compound & case & method & remark & core-level Mo 3d5/2 binding-energy shift (relative to Mo bonded to 4 N in gaseous Mo(NtBu)2(NMe2)2) [eV] \\
\hline
hydroxylated monoclinic HfO$_2$ (-111) facet with 2.3 terminal OH and 2.3 μ-OH groups per nm² & Mo atom (bonded to 4 N, and to 2 O of the surface) of intact adsorbed Mo(NtBu)2(NMe2)2, 0.57 nm⁻² coverage & HSE06 ΔSCF on r²SCAN+rVV10 geometries & not checked against measurements; less sure for a transition metal in a compound & 0.17 \\